Mo(110) bearing 0.9 terrace O per nm², etch step *MoO + *O → MoO2(g) (the Mo is an adatom, and takes O from the terrace), 1.12 nm² supercell | RPBE//r²SCAN+rVV10 (remark: not checked against measurements; a higher saddle may lie on the way; its electronic state is in doubt; other bonds change too; the open-shell product is less sure) | max_(i<j) (Ej − Ei) along the reaction path, including desorption 4.82 eV